DFT results

Crystal; System; Method; Remark; Result
HfO2; oxygen recoil atom, 192-atom baddeleyite supercell (monoclinic, a < b < c, β = 99°) at 0 K, recoiling atom bonded to 3 Hf, launched along [0.56 1 0.7] 55° away from a bonded-neighbour direction, passing the O atom 2.7 Å ahead at 0.8 Å, one trajectory, recoil energy 35.7 eV; RPBE on r2SCAN geometries; not checked against measurements; stored energy of the relaxed damage 4.81 eV
elementary step CH3O* → HCHO* + H* at the Al/Ru-terminated (110) surface of RuAl; -; optB88-vdW//rev-vdW-DF2; the same calculation in rev-vdW-DF2 missed its lab check; activation energy (E_a) relative to the adsorbed reactant state 0.75 eV